compound	symmetry	case	theory	net spin magnetization integrated over the cell [μB]	maximum local spin moment [μB]
MgPbF6	R-3	In incorporated on the Pb sublattice (In_{Pb}), on 1 of 4 sublattice sites	AM05	1	0.123